Relaxed structures from a DFT study of these cases:
- an N vacancy with added 2 H near the interface of SiO2 on the polar faces of GaN
- an N vacancy near the interface of SiO2 on the polar faces of GaN

They can include metastable forms and reference structures, such as a clean host or a free molecule. Learned potentials proposed many of the starting structures, and made any amorphous part.

A periodic cell (Ga79H8N74O73Si33, charge -1), relaxed in r2SCAN:
267
Lattice="11.4786 0 0 -0.4415 11.4701 0 0.483 -0.349 25.1699" pbc="T T T"
N 2.301 8.91 0.402
N 8.465 7.268 0.474
N 4.601 11.176 0.568
N 9.383 4.245 0.663
N 6.255 4.945 0.708
N 3.227 5.794 0.685
N 0.119 6.539 0.689
N 5.416 8.075 0.652
N 1.896 0.531 0.818
N 1.017 3.536 0.818
N 10.716 9.633 0.79
N 7.728 10.415 0.795
N 10.319 1.255 0.872
N 7.203 1.989 0.859
N 4.119 2.791 0.935
Ga 8.02 5.497 1.244
Ga 1.883 7.122 1.239
Ga 10.26 7.803 1.227
Ga 4.079 9.41 1.192
Ga 3.73 0.951 1.325
Ga 11.123 4.8 1.342
Ga 5.003 6.265 1.347
Ga 7.204 8.612 1.299
Ga 1.034 10.158 1.298
Ga 6.768 0.177 1.357
Ga 8.98 2.498 1.413
Ga 2.768 4.061 1.421
Ga 0.568 1.774 1.476
Ga 5.89 3.253 1.5
Ga 9.456 10.956 1.464
N 8.068 5.566 3.222
N 1.909 7.114 3.207
N 10.261 7.848 3.204
N 7.199 8.605 3.24
N 4.104 9.384 3.182
N 1.037 10.143 3.246
N 6.764 0.192 3.31
N 3.694 0.963 3.295
N 2.775 4.049 3.347
N 11.15 4.791 3.289
N 4.998 6.323 3.281
N 0.591 1.754 3.388
N 8.958 2.514 3.356
N 5.883 3.263 3.407
N 9.422 10.923 3.378
Ga 1.925 0.455 3.932
Ga 3.227 5.847 3.931
Ga 0.132 6.592 3.873
Ga 8.517 7.331 3.913
Ga 5.428 8.115 3.906
Ga 2.362 8.878 3.901
Ga 10.75 9.617 3.91
Ga 7.642 10.381 3.948
Ga 4.556 11.146 3.931
Ga 10.294 1.248 3.999
Ga 7.203 1.972 3.994
Ga 4.101 2.753 3.98
Ga 1.004 3.551 3.985
Ga 9.38 4.315 3.953
Ga 6.33 5.07 3.969
N 0.148 6.592 5.824
N 2.372 8.884 5.849
N 10.765 9.649 5.845
N 1.916 0.469 5.873
N 10.296 1.254 5.936
N 7.195 1.989 5.926
N 4.106 2.77 5.92
N 1.005 3.546 5.914
N 9.378 4.325 5.897
N 6.327 5.077 5.907
N 3.244 5.846 5.868
N 8.526 7.351 5.857
N 5.45 8.113 5.865
N 7.646 10.389 5.891
N 4.562 11.156 5.884
Ga 6.771 0.196 6.543
Ga 3.677 0.967 6.521
Ga 0.606 1.747 6.538
Ga 8.954 2.539 6.544
Ga 2.776 4.074 6.521
Ga 11.149 4.828 6.525
Ga 1.908 7.105 6.506
Ga 10.297 7.868 6.493
Ga 4.135 9.37 6.55
Ga 1.048 10.154 6.509
Ga 9.423 10.906 6.5
Ga 5.885 3.297 6.554
Ga 8.071 5.605 6.608
Ga 5.003 6.34 6.571
Ga 7.214 8.604 6.576
N 2.756 4.088 8.446
N 1.923 7.102 8.438
N 10.331 7.907 8.392
N 9.434 10.922 8.435
N 6.781 0.205 8.492
N 3.681 0.979 8.464
N 0.622 1.746 8.499
N 8.938 2.543 8.48
N 5.878 3.301 8.501
N 11.13 4.822 8.466
N 5.008 6.321 8.52
N 7.229 8.611 8.52
N 4.15 9.37 8.499
N 1.08 10.179 8.454
N 8.052 5.618 8.554
Ga 10.278 1.254 9.009
Ga 4.074 2.805 9.035
Ga 1.949 0.457 9.149
Ga 7.177 2.001 9.127
Ga 1.001 3.582 9.089
Ga 0.137 6.629 9.06
Ga 2.359 8.863 9.114
Ga 10.791 9.665 9.076
Ga 7.687 10.386 9.107
Ga 4.564 11.175 9.089
Ga 9.355 4.336 9.168
Ga 3.233 5.849 9.177
Ga 5.497 8.073 9.242
Ga 6.309 5.071 9.263
Ga 8.607 7.401 9.375
N 10.281 1.283 10.926
N 3.986 2.809 10.918
N 0.085 6.65 10.966
N 10.869 9.732 11.011
N 7.136 1.971 11.093
N 0.93 3.574 11.055
N 9.295 4.296 11.118
N 3.172 5.825 11.095
N 2.354 8.869 11.056
N 7.774 10.52 11.059
N 4.53 11.185 11.06
N 1.956 0.489 11.245
N 5.417 8.042 11.167
N 6.191 4.97 11.297
Ga 0.552 1.762 11.42
Ga 4.155 9.343 11.443
H 7.5 9.599 11.415
Ga 10.156 7.942 11.458
Ga 8.933 2.468 11.641
Ga 11.08 4.904 11.612
Ga 6.757 0.176 11.713
Ga 3.766 1.088 11.683
Ga 5.712 3.15 11.681
Ga 9.581 10.972 11.659
Ga 2.714 4.073 11.755
Ga 1.827 7.082 11.784
Ga 1.093 10.101 11.846
Ga 4.892 6.361 11.935
Ga 7.931 5.514 12.016
Ga 8.518 7.654 13.125
O 4.917 2.005 13.169
O 10.659 0.043 13.317
H 2.666 3.86 13.268
H 1.695 6.981 13.298
O 11.077 5.152 13.422
O 6.126 11.11 13.406
O 8.906 2.022 13.464
O 1.401 9.707 13.602
O 8.508 4.477 13.843
O 4.712 6.303 13.798
H 8.577 3.461 13.856
O 7.475 8.872 13.935
Si 9.685 0.854 14.324
Si 9.898 5.159 14.46
Si 6.979 10.293 14.491
Si 4.967 2.339 14.774
O 6.115 3.499 14.915
Si 2.296 9.424 14.893
O 3.442 10.589 14.914
O 9.479 6.667 15.036
O 3.085 8.008 14.993
O 8.221 11.25 14.98
Si 3.842 6.578 15.126
O 3.527 2.86 15.273
O 2.705 5.392 15.329
O 10.527 1.624 15.479
O 5.385 1.098 15.711
O 5.944 10.114 15.746
O 10.233 4.321 15.765
O 1.041 3.224 15.94
Si 2.513 3.912 15.96
O 7.334 5.714 15.991
Si 4.608 10.997 15.96
Si 6.81 4.167 16.217
O 1.427 9.539 16.246
Si 10.961 2.97 16.258
Si 8.505 6.791 16.367
O 4.717 6.614 16.554
O 8.211 8.369 16.622
O 7.96 3.179 16.786
O 10.424 9.84 16.868
O 5.668 4.307 17.358
O 2.831 4.03 17.519
Si 8.955 9.54 17.486
Si 0.438 9.577 17.484
O 4.043 10.769 17.459
O 8 10.828 17.723
O 10.385 2.866 17.79
O 9.149 6.298 17.77
Si 5.279 5.808 17.867
Si 8.796 3.001 18.183
O 0.497 8.167 18.311
O 0.868 10.796 18.487
O 6.649 6.329 18.638
Si 2.773 4.802 18.913
Si 4.718 -0.22 18.983
Si 7.867 0.14 19.041
O 8.352 1.673 18.966
O 4.128 5.702 19.004
O 1.472 5.762 19.032
Si 8.182 5.864 19.018
O 9.31 9.063 18.998
O 6.282 0.091 19.142
O 8.404 4.258 19.144
O 3.917 1.172 19.227
Si 0.993 7.224 19.536
Si 1.093 -0.216 20.037
O 2.73 3.603 19.978
O 3.826 10.053 19.991
O 2.286 7.902 20.227
Si 3.064 2.059 20.292
Si 9.373 10.009 20.325
O 10.553 11.115 20.346
O 1.631 1.273 20.372
O 8.645 6.572 20.387
O 8.012 10.872 20.369
O 11.262 6.996 20.612
Si 2.744 9.289 20.923
O 1.431 10.233 21.013
Si 9.81 7.289 21.258
O 9.585 8.884 21.444
O 3.973 2.207 21.616
O 5.341 0.062 22.307
O 3.203 8.925 22.439
Si 4.845 1.51 22.77
O 9.656 6.732 22.792
O 5.736 9.001 23.362
O 6.068 2.276 23.515
O 4.914 4.494 23.481
O 11.077 4.622 23.505
O 2.332 5.111 23.52
O 1.08 7.71 23.503
O 9.788 2.273 23.576
O 8.365 4.441 23.589
O 6.986 6.612 23.62
O 7.798 -0.206 23.749
O 1.131 1.246 23.695
O 4.297 6.945 23.763
Si 2.265 8.749 23.771
O 8.355 8.685 23.764
O 1.662 10.267 23.834
Ga 5.611 10.739 23.754
O 9.924 10.708 23.772
O 3.706 1.102 23.917
Ga 6.608 4.044 23.938
Ga 0.759 5.945 23.907
Si 8.54 7.099 23.908
Si 9.797 3.811 24.012
Ga 10.867 0.946 24.076
Si 3.783 5.427 24.063
Si 5.746 7.606 24.055
Si 2.322 0.343 24.234
Si 8.46 10.218 24.197
H 11.144 9.403 24.944
H 7.659 1.61 25.003
H 1.51 3.137 24.965
H 4.67 2.471 25.089

A periodic cell (Ga79H8N74O73Si33, charge -1), relaxed in r2SCAN:
267
Lattice="11.4786 0 0 -0.4415 11.4701 0 0.483 -0.349 25.1699" pbc="T T T"
N 2.303 8.897 0.415
N 8.466 7.253 0.483
N 4.606 11.161 0.572
N 9.387 4.23 0.67
N 6.259 4.933 0.718
N 3.235 5.781 0.692
N 0.124 6.523 0.696
N 5.42 8.063 0.66
N 1.896 0.51 0.834
N 1.024 3.521 0.825
N 10.718 9.616 0.797
N 7.73 10.401 0.799
N 10.323 1.24 0.876
N 7.207 1.975 0.866
N 4.124 2.778 0.943
Ga 1.889 7.107 1.244
Ga 10.262 7.787 1.23
Ga 4.084 9.399 1.201
Ga 3.734 0.937 1.327
Ga 11.127 4.783 1.345
Ga 8.024 5.483 1.252
Ga 7.207 8.599 1.307
Ga 1.034 10.141 1.31
Ga 6.771 0.163 1.361
Ga 8.984 2.483 1.418
Ga 2.776 4.048 1.426
Ga 5.01 6.254 1.357
Ga 0.572 1.759 1.48
Ga 5.895 3.239 1.509
Ga 9.459 10.941 1.465
N 8.074 5.552 3.231
N 1.918 7.101 3.212
N 10.263 7.834 3.207
N 7.203 8.593 3.25
N 4.11 9.373 3.193
N 6.769 0.18 3.314
N 3.702 0.951 3.301
N 11.157 4.774 3.293
N 5.007 6.312 3.293
N 1.041 10.129 3.256
N 0.598 1.738 3.391
N 8.964 2.498 3.362
N 5.892 3.252 3.416
N 2.786 4.036 3.354
N 9.425 10.907 3.378
Ga 1.934 0.443 3.937
Ga 3.235 5.834 3.936
Ga 0.137 6.58 3.865
Ga 8.521 7.319 3.919
Ga 5.434 8.105 3.918
Ga 2.367 8.867 3.906
Ga 10.753 9.604 3.913
Ga 4.564 11.136 3.941
Ga 10.301 1.23 3.999
Ga 7.207 1.958 4.002
Ga 4.113 2.738 3.989
Ga 1.014 3.533 3.982
Ga 9.386 4.299 3.959
Ga 6.337 5.056 3.98
Ga 7.647 10.371 3.955
N 0.156 6.582 5.812
N 10.768 9.637 5.845
N 1.928 0.458 5.879
N 10.307 1.232 5.93
N 7.198 1.976 5.932
N 4.126 2.758 5.932
N 1.022 3.525 5.907
N 9.387 4.309 5.905
N 6.336 5.067 5.922
N 3.254 5.835 5.876
N 8.529 7.339 5.865
N 5.454 8.105 5.884
N 2.376 8.878 5.857
N 7.65 10.38 5.896
N 4.571 11.148 5.896
Ga 3.687 0.958 6.533
Ga 0.609 1.728 6.541
Ga 8.963 2.506 6.535
Ga 2.79 4.056 6.515
Ga 11.171 4.814 6.499
Ga 1.909 7.095 6.495
Ga 10.306 7.857 6.485
Ga 1.045 10.148 6.512
Ga 9.425 10.89 6.517
Ga 6.782 0.186 6.57
Ga 5.905 3.287 6.581
Ga 8.08 5.593 6.617
Ga 5.014 6.327 6.578
Ga 7.227 8.604 6.585
Ga 4.135 9.37 6.552
N 2.779 4.076 8.439
N 11.173 4.808 8.43
N 1.917 7.097 8.426
N 10.338 7.892 8.381
N 9.438 10.897 8.439
N 6.788 0.203 8.511
N 3.692 0.976 8.478
N 0.628 1.728 8.499
N 8.952 2.496 8.459
N 5.908 3.312 8.536
N 5.018 6.319 8.547
N 7.234 8.604 8.533
N 4.141 9.375 8.52
N 1.074 10.176 8.457
N 8.079 5.597 8.578
Ga 10.283 1.217 9.044
Ga 4.103 2.803 9.047
Ga 1.024 3.556 9.072
Ga 9.408 4.279 9.067
Ga 3.22 5.842 9.142
Ga 0.133 6.612 9.054
Ga 2.335 8.857 9.098
Ga 10.782 9.652 9.09
Ga 4.585 11.192 9.112
Ga 1.958 0.451 9.159
Ga 7.204 1.991 9.177
Ga 5.491 8.093 9.159
Ga 7.699 10.385 9.219
Ga 6.34 5.079 9.32
Ga 8.623 7.391 9.353
N 4.019 2.822 10.926
N 10.307 1.25 10.954
N 0.984 3.542 11.034
N 9.486 4.142 10.979
N 0.058 6.633 10.964
N 2.31 8.864 11.042
N 10.822 9.671 11.022
N 7.154 1.996 11.139
N 3.098 5.849 11.056
N 7.757 10.467 11.096
N 4.553 11.211 11.099
N 5.296 8.068 11.17
N 1.972 0.472 11.251
H 8.789 4.788 11.33
Ga 0.56 1.738 11.416
N 6.142 5.031 11.39
Ga 10.053 7.879 11.411
Ga 4.033 9.446 11.441
Ga 11.167 4.865 11.613
H 6.198 8.366 11.553
Ga 6.851 0.127 11.744
Ga 3.776 1.11 11.72
Ga 8.956 2.432 11.744
Ga 5.742 3.156 11.735
Ga 2.728 4.059 11.734
Ga 9.496 10.921 11.675
Ga 1.758 7.097 11.787
Ga 4.724 6.309 11.921
Ga 1.02 10.101 11.854
Ga 7.274 5.957 12.742
O 4.828 2.03 13.196
Ga 8.533 7.992 13.25
H 2.712 4.006 13.256
H 1.706 6.986 13.305
O 10.645 -0.134 13.351
O 8.422 4.712 13.443
O 11.079 5.087 13.406
O 6.591 -0.122 13.505
O 9.091 2.013 13.495
O 1.45 9.711 13.585
O 4.768 6.303 13.796
O 7.435 9.089 14.102
Si 9.796 0.836 14.341
Si 9.751 5.097 14.277
Si 6.972 10.534 14.614
Si 4.857 2.407 14.789
O 6.04 3.538 14.899
O 3.213 8.09 14.923
Si 2.325 9.456 14.891
O 9.509 6.612 15.012
O 3.407 10.673 14.954
O 8.692 -0.066 15.122
Si 3.904 6.642 15.14
O 3.404 2.959 15.22
O 2.729 5.517 15.359
O 10.755 1.552 15.456
O 9.918 4.123 15.532
O 5.227 1.224 15.812
O 5.922 10.318 15.847
O 0.918 3.523 15.904
Si 2.445 4.034 15.951
O 7.382 5.623 15.974
Si 4.534 11.108 16.032
Si 10.889 3.003 16.153
Si 6.78 4.11 16.223
O 1.451 9.46 16.244
Si 8.572 6.691 16.357
O 4.797 6.674 16.544
O 8.256 8.262 16.653
O 7.837 3.054 16.828
O 10.448 9.768 16.865
O 5.63 4.32 17.345
O 2.802 4.051 17.507
Si 8.99 9.449 17.498
Si 0.463 9.535 17.486
O 3.963 10.801 17.513
O 10.335 2.917 17.697
O 8.026 10.725 17.741
O 9.199 6.18 17.764
Si 5.307 5.829 17.86
Si 8.767 2.944 18.166
O 0.531 8.141 18.336
O 0.883 10.77 18.475
O 6.689 6.308 18.629
Si 2.795 4.808 18.911
Si 4.743 -0.235 19.031
Si 7.904 0.073 19.034
O 8.432 1.592 18.964
O 4.134 5.738 18.973
Si 8.209 5.799 19.014
O 9.365 8.996 19.015
O 6.316 0.052 19.115
O 8.366 4.188 19.149
O 1.492 5.75 19.077
O 3.974 1.161 19.322
Si 1.014 7.211 19.573
Si 1.112 -0.22 20.02
O 2.798 3.606 19.972
O 3.884 10.017 20.025
O 1.621 1.288 20.327
Si 3.067 2.06 20.322
O 2.295 7.901 20.273
Si 9.402 9.96 20.331
O 8.68 6.51 20.381
O 8.032 10.808 20.372
O 10.579 11.07 20.35
O 11.284 6.973 20.645
Si 2.771 9.29 20.949
O 1.485 10.272 21.013
Si 9.821 7.249 21.268
O 9.594 8.843 21.461
O 3.906 2.205 21.693
O 5.354 0.067 22.299
O 3.213 8.938 22.473
Si 4.833 1.496 22.794
O 9.654 6.7 22.805
O 5.747 8.99 23.367
O 6.051 2.266 23.543
O 4.927 4.497 23.478
O 11.084 4.601 23.513
O 2.34 5.092 23.53
O 1.09 7.687 23.51
O 9.793 2.256 23.581
O 8.367 4.42 23.597
O 6.988 6.599 23.631
O 1.142 1.233 23.706
Ga 5.614 10.729 23.748
O 7.802 -0.219 23.753
O 4.296 6.94 23.774
Si 2.263 8.735 23.79
O 8.363 8.669 23.771
O 9.928 10.694 23.777
Ga 6.61 4.033 23.948
Ga 0.766 5.924 23.913
Si 8.542 7.084 23.916
O 1.629 10.241 23.856
O 3.723 1.04 23.952
Si 9.8 3.794 24.019
Ga 10.874 0.931 24.079
Si 3.791 5.418 24.068
Si 5.749 7.595 24.063
Si 8.463 10.204 24.201
Si 2.319 0.314 24.251
H 7.663 1.597 25.01
H 1.519 3.121 24.971
H 11.151 9.388 24.95
H 4.687 2.46 25.098

A periodic cell (Ga79H8N74O73Si33, charge +3), relaxed in r2SCAN:
267
Lattice="11.4786 0 0 -0.4415 11.4701 0 0.483 -0.349 25.1699" pbc="T T T"
N 8.431 7.247 0.519
N 2.266 8.893 0.458
N 4.567 11.152 0.605
N 9.349 4.226 0.725
N 3.192 5.78 0.731
N 0.086 6.523 0.736
N 5.383 8.055 0.699
N 6.217 4.927 0.765
N 10.679 9.604 0.849
N 7.696 10.386 0.843
N 1.853 0.499 0.875
N 10.284 1.23 0.925
N 7.165 1.968 0.908
N 0.979 3.515 0.867
N 4.077 2.772 0.982
Ga 4.042 9.393 1.21
Ga 3.691 0.927 1.331
Ga 7.982 5.478 1.266
Ga 1.849 7.106 1.266
Ga 10.221 7.777 1.253
Ga 7.17 8.587 1.324
Ga 0.995 10.132 1.335
Ga 6.731 0.151 1.367
Ga 8.945 2.473 1.437
Ga 2.73 4.046 1.443
Ga 11.09 4.783 1.368
Ga 4.965 6.248 1.374
Ga 0.533 1.75 1.506
Ga 5.849 3.229 1.53
Ga 9.423 10.931 1.495
N 4.056 9.365 3.231
N 6.72 0.169 3.348
N 3.649 0.941 3.338
N 11.115 4.773 3.343
N 8.027 5.546 3.282
N 4.95 6.304 3.331
N 1.864 7.094 3.265
N 10.218 7.824 3.269
N 7.159 8.582 3.297
N 0.989 10.117 3.31
N 0.553 1.732 3.437
N 8.919 2.486 3.404
N 2.734 4.03 3.389
N 9.386 10.895 3.435
N 5.838 3.239 3.455
Ga 0.091 6.572 3.897
Ga 8.476 7.309 3.935
Ga 5.375 8.099 3.907
Ga 2.317 8.858 3.929
Ga 10.708 9.589 3.945
Ga 4.511 11.128 3.944
Ga 1.884 0.432 3.953
Ga 10.259 1.224 4.014
Ga 7.16 1.946 4.002
Ga 4.051 2.729 3.991
Ga 0.969 3.526 4.001
Ga 9.344 4.286 3.956
Ga 6.279 5.045 3.972
Ga 3.179 5.824 3.95
Ga 7.601 10.368 3.952
N 1.865 0.441 5.928
N 9.343 4.29 5.934
N 6.266 5.052 5.947
N 3.188 5.824 5.919
N 0.096 6.575 5.901
N 5.386 8.1 5.907
N 2.317 8.864 5.914
N 10.713 9.61 5.932
N 7.6 10.379 5.932
N 4.512 11.137 5.935
N 10.26 1.222 5.982
N 7.146 1.966 5.96
N 4.048 2.749 5.961
N 0.967 3.519 5.953
N 8.477 7.328 5.952
Ga 3.625 0.95 6.533
Ga 8.911 2.497 6.534
Ga 5.825 3.259 6.542
Ga 2.726 4.05 6.547
Ga 11.118 4.79 6.524
Ga 1.864 7.084 6.532
Ga 10.261 7.839 6.52
Ga 7.137 8.613 6.523
Ga 1.001 10.137 6.54
Ga 9.375 10.888 6.516
Ga 6.718 0.183 6.553
Ga 0.566 1.728 6.558
Ga 8.018 5.535 6.556
Ga 4.943 6.324 6.559
Ga 4.072 9.361 6.561
N 6.732 0.188 8.536
N 3.625 0.963 8.504
N 8.898 2.503 8.489
N 5.822 3.271 8.516
N 2.705 4.077 8.506
N 11.106 4.783 8.489
N 1.859 7.086 8.501
N 7.145 8.621 8.55
N 1.011 10.152 8.534
N 9.384 10.894 8.489
N 0.583 1.734 8.556
N 8.004 5.54 8.591
N 4.949 6.327 8.556
N 10.247 7.856 8.577
N 4.082 9.358 8.569
Ga 8.458 7.333 8.949
Ga 10.244 1.238 9.026
Ga 7.141 1.994 9.126
Ga 4.022 2.782 9.056
Ga 9.372 4.252 9.137
Ga 0.122 6.53 9.094
Ga 10.732 9.679 9.11
Ga 7.638 10.407 9.142
Ga 4.509 11.18 9.104
Ga 1.903 0.448 9.18
Ga 0.961 3.555 9.157
Ga 6.211 5.026 9.204
Ga 3.178 5.828 9.199
Ga 5.403 8.079 9.191
Ga 2.292 8.842 9.159
N 10.253 1.254 10.947
N 3.966 2.825 10.954
N 0.074 6.544 11.049
N 7.121 1.99 11.105
N 9.342 4.245 11.084
N 3.174 5.849 11.142
N 2.312 8.838 11.129
N 10.77 9.649 11.133
N 7.71 10.407 11.121
N 4.491 11.199 11.088
N 0.888 3.575 11.175
N 1.919 0.467 11.301
N 6.184 5.015 11.259
O 8.46 7.355 11.272
Ga 10.318 7.871 11.346
N 5.446 8.102 11.272
Ga 0.514 1.74 11.481
Ga 4.065 9.406 11.5
Ga 6.732 0.208 11.688
Ga 3.731 1.105 11.737
Ga 8.914 2.439 11.707
Ga 5.697 3.147 11.714
Ga 7.978 5.408 11.651
Ga 9.488 10.982 11.695
Ga 2.699 4.065 11.805
Ga 7.147 8.747 11.849
Ga 11.051 4.854 11.902
Ga 1.838 7.062 11.877
Ga 4.864 6.307 11.98
Ga 1.059 10.116 11.95
O 4.928 2.005 13.177
O 10.657 -0.06 13.326
H 2.704 3.949 13.325
H 1.569 6.875 13.374
O 6.057 11.028 13.351
O 8.941 1.977 13.465
O 8.409 5.359 13.474
O 1.395 9.676 13.667
O 4.941 6.316 13.809
O 7.465 8.981 13.797
Si 10.037 5.303 14.114
H 7.768 5.536 14.22
Si 9.742 0.853 14.315
H 8.028 8.44 14.377
Si 6.908 10.458 14.558
Si 5.004 2.381 14.784
O 6.196 3.52 14.832
O 3.291 8.073 14.785
Si 2.356 9.407 14.926
O 8.654 -0.186 14.971
O 3.403 10.66 14.988
O 10.095 4.062 15.106
Si 4.011 6.65 15.113
O 9.889 6.638 15.078
O 3.579 2.937 15.274
O 2.862 5.492 15.294
O 10.687 1.542 15.433
O 5.424 1.128 15.707
O 1.034 3.473 15.689
O 7.594 5.649 15.812
O 5.908 10.14 15.765
Si 2.554 4.019 15.918
Si 10.987 3.031 16.001
Si 4.569 11.057 16.043
Si 6.902 4.145 16.161
Si 8.802 6.711 16.318
O 1.547 9.292 16.297
O 8.407 8.298 16.443
O 4.895 6.74 16.504
O 7.99 3.116 16.72
O 10.554 9.793 16.872
O 5.737 4.392 17.234
Si 9.074 9.467 17.444
O 10.446 3.124 17.53
O 2.752 4.09 17.485
Si 0.551 9.503 17.533
O 4.068 10.814 17.536
O 8.073 10.725 17.627
Si 5.386 5.877 17.823
O 9.299 6.225 17.755
Si 8.901 3.001 18.08
O 0.53 8.142 18.418
O 1.032 10.763 18.443
O 6.788 6.341 18.547
O 8.625 1.599 18.795
Si 8.009 0.11 18.945
Si 2.848 4.829 18.908
O 4.205 5.742 18.902
Si 8.287 5.824 19
O 9.336 8.955 18.951
Si 4.851 -0.217 19.074
O 6.421 0.141 19.053
O 8.442 4.207 19.068
O 1.568 5.782 19.135
O 4.049 1.153 19.369
Si 1.069 7.229 19.654
O 2.918 3.618 19.942
Si 1.205 -0.202 19.979
O 4.023 10.01 20.049
O 1.637 1.339 20.24
Si 3.104 2.068 20.328
O 2.348 7.961 20.306
Si 9.452 9.932 20.271
O 8.128 10.852 20.279
O 10.676 10.985 20.251
O 8.745 6.493 20.376
O 11.339 6.97 20.72
Si 2.865 9.34 20.981
O 1.624 10.38 21.012
Si 9.855 7.243 21.301
O 9.595 8.837 21.426
O 3.855 2.198 21.745
O 5.337 0.078 22.317
O 3.226 8.978 22.525
Si 4.796 1.492 22.836
O 9.64 6.702 22.83
O 5.739 8.986 23.405
O 4.9 4.505 23.515
O 1.086 7.673 23.529
O 9.738 2.248 23.649
O 6.006 2.262 23.603
O 11.054 4.591 23.57
O 2.305 5.071 23.572
O 8.337 4.437 23.657
O 6.958 6.594 23.665
O 7.774 -0.22 23.81
O 1.107 1.238 23.755
O 4.255 6.945 23.815
Si 2.242 8.736 23.81
O 8.352 8.662 23.796
Ga 5.587 10.726 23.758
O 9.905 10.686 23.83
Ga 0.739 5.918 23.934
Si 8.515 7.074 23.935
O 1.573 10.226 23.896
O 3.698 1.003 23.997
Ga 6.578 4.029 23.973
Ga 10.839 0.927 24.11
Si 9.765 3.79 24.063
Si 3.755 5.417 24.095
Si 5.717 7.588 24.09
Si 8.437 10.194 24.232
Si 2.278 0.3 24.28
H 7.622 1.595 25.05
H 1.47 3.114 25.012
H 11.112 9.379 25.001
H 4.648 2.459 25.136
